{"compound": "tetragonal (P42/nmc) HfO2 with Sc on 6.25% of the cation sites and W on 3.12% of the cation sites", "system": "stress-free, one quasi-random Hf29Sc2WO64 cell", "method": "r2SCAN+rVV10", "remark": "this method missed its lab check; linear only in small fields; functionals disagree widely", "average low-frequency dielectric constant at constant strain": 65.1, "lowest principal static dielectric constant at constant strain": 18.3, "ε2^S (static, ε1^S ≤ ε2^S ≤ ε3^S, principal values)": 78.0, "largest principal static dielectric constant at fixed strain": 98.8}
{"compound": "W", "space_group": "Im-3m", "system": "randomly placed P atoms on W sites, 6.0 per 100 lattice sites", "method": "PBEsol", "ρ [g/cm^3]": 18.9, "volume change relative to the perfect crystal with the same number of lattice sites (uncertainty at least 0.5 percentage points) [%]": -1.4}
{"compound": "zinc-blende GeSi", "system": "point defect Al(Ge), ordered model, q = -1", "method": "HSE06", "isotropic on-site force constant of Al [eV/Å²]": 11.8}
{"compound": "β-Si3N4(0001) with 6.0 surface NH2 and 6.0 surface NH species per square nanometre", "system": "reaction N-H* + HfI4 → N-HfI3* + HI (first ligand exchange), slab model with a 1.50 nm² lateral cell", "method": "transition-state theory on RPBE//r2SCAN+rVV10", "remark": "r2SCAN+rVV10 missed its lab check on barriers; a lower path may exist; the products lie above the transition state", "log₁₀ of the rate of crossing the barrier from the gas, per free site, in s⁻¹, at p = 1 Torr and T = 200 °C": -12.8, "log₁₀ of the rate of crossing the barrier from the gas, per free site, in s⁻¹, at p = 1 Torr and T = 300 °C": -10.8, "log₁₀ of the rate of crossing the barrier from the gas, per free site, in s⁻¹, at p = 1 Torr and T = 400 °C": -9.4}
{"compound": "the aqueous cleavage of the Si-O bond of Si(OSiH3)2Cl-OSiH3 (a cluster model of SiO2) by HF with H3O⁺", "system": "3 further explicit waters, etchant at 1 mol/L, its parts already together, associative path", "method": "PBE0-D3(BJ)/SMD//B3LYP-D4", "remark": "this method missed its lab check", "Gibbs free energy of the reactant complex relative to the separated reactants at 25 °C [kJ mol⁻¹]": 40.1, "G_rel of the Si–F bond-forming, H-transfer transition state TS1 (25 °C, zero at separated reactants) [kJ mol⁻¹]": 76.9, "ΔG of the first intermediate (adduct) vs. separated reactants at 25 °C [kJ mol⁻¹]": 63.5, "G_rel of intermediate 2 (adduct, 25 °C, reference: reactants at infinite separation) [kJ mol⁻¹]": 57.1, "ΔG of the product complex vs. separated reactants (25 °C) [kJ mol⁻¹]": 35.0}
{"compound": "TiAl3", "space_group": "I4/mmm", "system": "B trapped at a vacancy of Al, the lowest of the inequivalent Al sites, B next to 4 Ti and 8 Al", "method": "r2SCAN+rVV10 on rescaled r2SCAN geometries", "remark": "not checked against measurements", "Eb of interstitial B to the vacancy (no ZPE, Eb > 0 for attraction) [eV]": 1.84, "vacancy trap binding energy for the boron interstitial (attraction positive, r2SCAN ZPVE included) [eV]": 1.89}
{"compound": "anion fragmentation (BCl2(NCO)⁻ → BCl2 + NCO⁻, gas phase)", "method": "ωB97M-V//ωB97X-D3(BJ)", "remark": "not checked against measurements", "D(0 K) [eV]": 2.70}
{"compound": "c-In2O3", "system": "(Si(In) + H(i)) complex, minimum-energy configuration at every charge state", "method": "HSE06", "remark": "not checked against measurements", "formation energy relative to the unstrained crystal at -1.5% hydrostatic volume strain, charge +2, Fermi energy at the valence band edge [meV]": -74, "formation energy relative to the unstrained crystal at +1.5% hydrostatic volume strain, charge +2, Fermi energy at the valence band edge [meV]": 58, "formation energy shift for q = +2 at EF = EV under -2% in-plane biaxial strain on (001), energetically preferred orientation [meV]": -119, "formation energy shift for q = +2 at EF = EV under +2% in-plane biaxial strain on (001), energetically preferred orientation [meV]": 8, "change in defect formation energy at -1% strain under uniaxial stress along [110] for charge state +2, most favorable orientation, Fermi level at the VBM [meV]": -40, "change in defect formation energy at +1% strain under uniaxial stress along [110] for charge state +2, most favorable orientation, Fermi level at the VBM [meV]": -27}
{"compound": "saddle point for the gas-phase SiH(CH3)3 + HCOOH → SiH(CH3)2(OCHO) + CH4 protonolysis reaction", "system": "singlet reaction channel", "method": "ωB97X-D3(BJ)", "breaking silicon–carbon bond distance [Å]": 2.12, "MBO(Si–C) for the breaking bond": 0.67, "breaking hydrogen–oxygen bond distance [Å]": 1.32, "MBO(H–O) for the breaking bond": 0.39, "length of the forming Si–O bond [Å]": 2.10, "MBO(Si···O) for the bond being formed": 0.49}
{"compound": "substitutional Ru atom in the top layer of Cu(110)", "method": "RPBE on rescaled rev-vdW-DF2 geometries", "remark": "the same calculation in rev-vdW-DF2 missed its lab check on pure metals", "substitution energy E_sub (Ru on the Cu site, elemental solid reference states) [eV]": 1.92, "E_segr from a like site at 3.7 Å depth to this site (negative if exothermic) [eV]": 1.02}
{"compound": "the gas-phase reaction MoO2Cl2 → MoOCl2 + O", "method": "a collision-limit estimate on PBE0-D3(BJ) with Lindemann falloff", "remark": "not checked against measurements", "log k upper limit (base 10, k in s⁻¹) at 300 °C and 100 Pa N2": -34.6}
{"compound": "substitutional Ge on the Ta site 0.6 Å below the N-terminated ε-TaN(10-11) surface", "system": "Ge shifts off the site during geometry optimization", "method": "rev-vdW-DF2", "remark": "this method missed its lab check on pure metals", "substitution energy E_sub (Ge on the Ta site, elemental solid reference states) [eV]": 1.49}
{"compound": "clean Si(001)-2×1", "system": "reaction PH3(g) → PH2* + H* (dissociative adsorption; PH2 goes to the Si atom and H to the As atom) at the two atoms of one dimer (bare Si and bare As), 2.36 nm² cell", "method": "r2SCAN+rVV10", "d(P–Si) at the TS (bond formed) [Å]": 2.28, "d(H–As) at the TS (bond formed) [Å]": 1.92, "R(P-H) in the transition-state geometry, bond broken [Å]": 1.65, "νi(TS), lower bound [cm^-1]": 900}
{"compound": "fluorinated β-phase Ga2O3(010) with 11.6 F per square nanometre", "system": "top Ga atom (originally bonded to 3 F and 2 O) carrying 3 Br (the surface has 3 F fewer), periodic surface cell, 1.37 nm² in area", "method": "r2SCAN+rVV10", "remark": "a state may be metastable; the surface is metastable, as it has a lower form", "Bader charge of the Ga atom [e]": 1.67, "total Bader charge of the ligands [e]": -1.29, "Δz(Ga), outward positive [Å]": 1.57, "bond length from the Ga atom to its nearest bonded surface atom [Å]": 1.86, "number of bonds still linking the Ga atom to the surface": 2}
{"compound": "CH2CC(ads) on Rh(211)", "method": "rev-vdW-DF2", "smallest bond length between C of the adsorbate and Rh of the surface [Å]": 2.00, "C-C bond length of the adsorbed species [Å]": 1.42, "longest C–H bond in the adsorbed species [Å]": 1.10}
{"compound": "initially bare InP(110), after adsorbing 8.2 H per nm²", "system": "removal of one surface atom as PH3(g), 1.47 nm² cell", "method": "r2SCAN+rVV10", "remark": "not checked against measurements; an upper bound", "ΔE_removal at the most favorable site found, with any ligands drawn from the surface [eV]": 1.62}
{"compound": "C2H4 on δ-Ni2Si(100), Ni-terminated, in the b < a < c axis setting", "method": "r2SCAN+rVV10//rev-vdW-DF2", "remark": "the same calculation in rev-vdW-DF2 missed its lab check on binding energies", "harmonic Gibbs free energy of adsorption at 10 Pa and 200 °C [eV]": -0.35, "harmonic Gibbs free energy of adsorption at 10 Pa and 300 °C [eV]": -0.12, "harmonic Gibbs free energy of adsorption at 10 Pa and 400 °C [eV]": 0.11}
{"compound": "Si(001)–SiO2 interface model 3", "system": "Si vacancy (charge -1; spin moment 1 μB; 4.8 Å into the Si from the interface; nearest its centre are Si at 0.8 Å, Si at 2.1 Å and Si at 2.1 Å) in a stack", "method": "PBEsol on HSE06 geometries", "remark": "atoms' shifts narrowly missed their lab check; one small model of the interface; atoms move off their sites", "initial-state Si 2p binding-energy shift caused by the defect (mean over 2 atoms 3.9 Å from the defect's centre, the 3rd highest in value of 3 sorts there) [eV]": -0.44, "initial-state ΔBE(Si 2p) due to the defect (single atom, 2nd highest ΔBE of 3 site types 3.9 Å from defect center) [eV]": -0.38, "defect-induced initial-state Si 2p binding-energy shift for one atom 3.9 Å from the defect center (highest value among 3 site types at that distance) [eV]": -0.28, "defect-induced initial-state Si 2p core-level shift for one atom 4.3 Å from the defect center [eV]": -0.26}
{"compound": "4H-SiC", "space_group": "P63mc", "system": "O on C's site next to interstitial H, 4H polytype, charge +1, C1 symmetry, local vibrational mode: the highest of 4, mainly a stretch of Si-H", "method": "HSE06 at r2SCAN's lattice", "remark": "the structure may be metastable in r2SCAN; rough, as the stretch pulls hard on its neighbours", "harmonic vibrational wavenumber [cm^-1]": 2275}
{"compound": "splitting of chemisorbed SiH2I into adsorbed SiHI and a hydrogen adatom on Si-terminated C54-type TiSi2(111)", "method": "optB88-vdW//rev-vdW-DF2", "remark": "the same calculation in rev-vdW-DF2 missed its lab check", "activation energy from the adsorbed reactant [eV]": 0.33}
{"compound": "Mo", "space_group": "No. 229", "system": "interstitial C-C pair, 3.67 Å pair in a 108-site cell, 6 Mo in the first shell of each C, 1 host atom common to both", "method": "r²SCAN", "remark": "not checked against measurements; the interaction reaches far, so further shells and periodic images may matter", "Eb (positive if bound) [eV]": 0.298}
{"compound": "GaN", "system": "(Li(Ga) + F(i)) complex, minimum-energy configuration at every charge state", "method": "HSE06", "remark": "not checked against measurements", "formation energy relative to the unstrained crystal at -1.5% hydrostatic volume strain, charge -1, Fermi energy at the valence band edge [meV]": 170, "formation energy relative to the unstrained crystal at +1.5% hydrostatic volume strain, charge -1, Fermi energy at the valence band edge [meV]": -172, "strain-induced shift in formation energy under -2% in-plane biaxial strain on (001), q = -1, EF = E_VBM [meV]": 46, "strain-induced shift in formation energy under +2% in-plane biaxial strain on (001), q = -1, EF = E_VBM [meV]": -274, "change in defect formation energy at -1% strain under uniaxial stress along [100] for charge state -1, most favorable orientation, Fermi level at the VBM [meV]": -35, "change in defect formation energy at +1% strain under uniaxial stress along [100] for charge state -1, most favorable orientation, Fermi level at the VBM [meV]": -62}
{"compound": "HfZrO4", "space_group": "No. 7", "system": "point defect Pt(Hf), chemically ordered alloy, most stable configuration at every charge state", "method": "HSE06", "remark": "not checked against measurements", "defect relaxation volume for q = 0 [Å³]": 2.0, "formation energy sensitivity to equibiaxial tensile strain in the (001) plane for the defect with charge 0, ∂E_form/∂ε [meV/%]": -28, "dE_f/dε (uniaxial stress ∥ [100], tensile ε > 0, q = 0) [meV/%]": -44}
{"compound": "pyridine adsorbed on bare α-Al2O3(0001)", "system": "not dissociated, surface concentration 0.73E14 cm-2", "method": "rev-vdW-DF2//r2SCAN+rVV10", "ΔE_ads (negative means binding) [eV]": -1.88}
{"compound": "bond-breaking step that turns adsorbed CHNH2 into adsorbed CHNH plus hydrogen adatom on N/Ti-terminated TiN(100)", "method": "r2SCAN+rVV10//rev-vdW-DF2", "remark": "not checked against measurements", "energy change of the surface reaction, each species adsorbed on its own [eV]": 0.10}
{"compound": "gas-phase dissociation ZnMe(OtBu)⁺ → Zn(OtBu) + CH3⁺", "method": "ωB97M-V//ωB97X-D3(BJ)", "remark": "not checked against measurements", "D(0 K) [eV]": 4.30}
{"compound": "NiSi", "space_group": "No. 62", "system": "point defect Fe(Ni)", "method": "r2SCAN + defect scattering theory", "remark": "not checked against measurements", "Tr(Δρ0)/(3c) (c → 0) [μΩ cm per at.%]": 8.88, "specific residual resistivity along the a axis (dilute limit) [μΩ cm per at.%]": 8.29, "dilute-limit defect resistivity per at.% for current along b [μΩ cm per at.%]": 8.41, "residual resistivity increase per at.% of defects along [001], dilute limit [μΩ cm per at.%]": 9.94}
{"compound": "reduced-density amorphous InGaZnO4 (ρ = 4.75 g cm⁻³)", "system": "O atom (bonded to 2 In and 2 Zn; 3.47 Å from the defect) at an O vacancy (charge +2; the missing O was bonded to 1 In, 1 Ga and 1 Zn; nearest metals Ga at 2.1 Å, In at 2.5 Å, Zn at 2.5 Å, In at 3.3 Å and Ga at 3.4 Å)", "method": "HSE06 on r2SCAN geometries", "remark": "such values missed their lab check; a learned potential made the glass", "¹⁷O quadrupolar coupling constant C_Q [MHz]": 2.63}
{"compound": "gas-phase dissociation AlMe(AsH3) → Al(AsH3) + CH3", "method": "B2GP-PLYP-D3(BJ)//ωB97X-D3(BJ)", "remark": "not checked against measurements", "energy required to break the bond at T = 0 K [eV]": 2.84}
{"compound": "gaseous RuO3", "system": "name: ruthenium trioxide", "method": "ωB97M-V//ωB97X-D3(BJ)", "cation energy change on optimisation from the neutral molecule's geometry [eV]": -0.12, "ΔE for anion relaxation from the neutral equilibrium structure [eV]": -0.34}
{"compound": "La on Ti's site in a stack of monoclinic ZrO2(010) between TiN(001) electrodes with 5.5 more O per nm²", "system": "in the electrode's outer plane at interface 1, at a site bonded to 5 N + 1 O, 9.2×10¹³ per cm²", "method": "PBEsol", "remark": "one site in one model", "Bader charge of the La atom [e]": 1.85}
{"compound": "the gas-phase dissociation ZnEt(NH2)⁺ → ZnEt⁺ + NH2", "method": "ωB97M-V//ωB97X-D3(BJ)", "remark": "not checked against measurements", "D(0 K) [eV]": 1.95}